First-principles data

Formula, Space group, Case, Theory, Result
CdInAsS, Pmn21, (010) surface, DFT (r2SCAN), surface energy σ 0.4 J/m²
monoclinic silver carbonate(11-1) slab, -, -, DFT (r2SCAN), surface energy σ 0.3 J/m²
NaSr2Ta3O9, "P-3m1, no. 164", -, r2SCAN+rVV10, average volume per atom 13 Å³/atom
Y3InO6, "Ia-3, no. 206", -, DFT (r2SCAN), ΔH_f -3.3 eV atom⁻¹